Computed values

compound & case & functional & remark & quadrupole coupling C_Q of ¹⁷O [MHz] \\
\hline
non-crystalline InGaZnO$_{4}$ & O atom (bonded to 2 Ga and 2 Zn; 3.97 Å from the defect) at interstitial H (charge -1; as a hydroxyl; nearest metals Zn at 2.5 Å, Ga at 2.6 Å, Ga at 2.6 Å, Zn at 2.7 Å and In at 3.0 Å) & LAK on r2SCAN geometries & such values missed their lab check; a learned potential made the glass; it may ionize in a larger cell; metals trap two of the electrons, and in HSE06 such forms are almost never as stable as charge +1; includes a lasting rearrangement of the glass & -2.49 \\